Calculated properties

At the r2SCAN meta-GGA level, an ordered alloy with C substituting for 1 of 16 Ge atoms in Ge (Fd-3m, cubic) (neutral Ge15C cell of symmetry F-43m, in tension along [111], other stresses relaxed) shows a min. Ge-C distance at max. stress (neighbors defined at zero strain) of 2.03 angstrom, a longest Ge-C distance at maximum stress among pairs that are neighbours in the undeformed lattice of 3.31 angstrom, a min. Ge-Ge distance at max. stress (neighbors defined at zero strain) of 2.43 angstrom and a longest Ge–Ge bond length at peak stress (bonds as defined in the unstrained crystal) of 2.72 angstrom.